Crystal	Symmetry	System	Functional	Remark	Result	measured
Sn2SiS4	P21/c	-	LDA	-	directional harmonic mean hole mass ⟨1/mh*⟩⁻¹ 1.319 mₑ	-
NaBiF2I2	P4mm	-	PBE	doubtful	directional harmonic mean hole mass ⟨1/mh*⟩⁻¹ 1.333 mₑ	-
cubic WNa2O4	-	-	PBE	-	directional harmonic mean hole mass ⟨1/mh*⟩⁻¹ 4.469 mₑ	-
Pb2SnTiO6	R3m	-	PBE	-	directional harmonic mean hole mass ⟨1/mh*⟩⁻¹ 0.873 mₑ	-
M'-TaYO4	-	biaxially strained by -2.25% in the (001) plane	GLLB-SC	-	directional harmonic mean hole mass ⟨1/mh*⟩⁻¹ 2.135 mₑ	-
MnNaAs	#129	+2.4% (110) biaxial strain, out-of-plane dimension fixed	TASK	doubtful	directional harmonic mean hole mass ⟨1/mh*⟩⁻¹ 0.477 mₑ	-
MgPb2Se2Te	#164	+2.4% [0001] uniaxial strain	vdW-DF-C09	-	directional harmonic mean hole mass ⟨1/mh*⟩⁻¹ 0.226 mₑ; E_strain 2.644 meV per atom; uniaxial stress (tension positive) 1.306 GPa	-
CdPbS2	#156	-	rSCAN	doubtful	directional harmonic mean hole mass ⟨1/mh*⟩⁻¹ 0.764 mₑ	-
3C-SiC	F-43m	-	PBEsol	-	directional harmonic mean hole mass ⟨1/mh*⟩⁻¹ 0.492 mₑ	hole mass 0.45 m_e (3C)
In3Al3PAs5	Cm	-	PBEsol	-	directional harmonic mean hole mass ⟨1/mh*⟩⁻¹ 0.133 mₑ	-
ordered Mg0.4Zn0.6O	#44	biaxially strained by -0.75% in the (001) plane	r2SCAN+D3(BJ)	doubtful	directional harmonic mean hole mass ⟨1/mh*⟩⁻¹ 0.899 mₑ	-
defect chalcopyrite In2CdTe4	-	+1.6% [001] uniaxial strain	PBE	-	directional harmonic mean hole mass ⟨1/mh*⟩⁻¹ 0.182 mₑ	-
ScZnAlO4	R3m	-2% biaxial strain in the (0001) plane	PBEsol	doubtful	directional harmonic mean hole mass ⟨1/mh*⟩⁻¹ 1.808 mₑ	-
GeSi2O6	C2	+2% biaxial strain in the (001) plane	PBE+D3(BJ)	doubtful	directional harmonic mean hole mass ⟨1/mh*⟩⁻¹ 3.337 mₑ	-
ZnCdMg2O4	#6	-	PBEsol	-	directional harmonic mean hole mass ⟨1/mh*⟩⁻¹ 0.808 mₑ; isotropic shear modulus μ (Hill approximation) 35.37 GPa; E_VRH 96.64 GPa; Hill-averaged Poisson ratio 0.366; longitudinal wave velocity of the polycrystalline aggregate 5.981 km/s	-
ordered Na2S0.5Se0.5	#123	biaxially strained by -2% in the (001) plane	AM05	doubtful	directional harmonic mean hole mass ⟨1/mh*⟩⁻¹ 1.508 mₑ	-
MgAlInO4	#160	-	LDA	-	directional harmonic mean hole mass ⟨1/mh*⟩⁻¹ 2.574 mₑ	-
Al2Ga3InN6	#6	uniaxial ε_[010] = +2%, ε⊥ = 0	r²SCAN	doubtful	directional harmonic mean hole mass ⟨1/mh*⟩⁻¹ 0.585 mₑ	-
BiSbSe3	-	sheet	PBE	doubtful	directional harmonic mean hole mass ⟨1/mh*⟩⁻¹ 0.617 mₑ	-
ZnSn5O6	#99	-	LDA	-	directional harmonic mean hole mass ⟨1/mh*⟩⁻¹ 1.250 mₑ	-
Y2HfTiO7	Cm	-3% biaxial strain in the (010) plane, other dimensions held	LDA+U	-	directional harmonic mean hole mass ⟨1/mh*⟩⁻¹ 1.436 mₑ	-
Li2HOCl	#62	biaxially strained by +2.4% in the (001) plane	PBEsol	doubtful	directional harmonic mean hole mass ⟨1/mh*⟩⁻¹ 4.869 mₑ	-
SnZrPb2O6	#25	-	PBEsol	doubtful	directional harmonic mean hole mass ⟨1/mh*⟩⁻¹ 1.031 mₑ	-
cubic SnCsBr3	#221	-1% [110] uniaxial strain	WC	-	directional harmonic mean hole mass ⟨1/mh*⟩⁻¹ 0.059 mₑ	-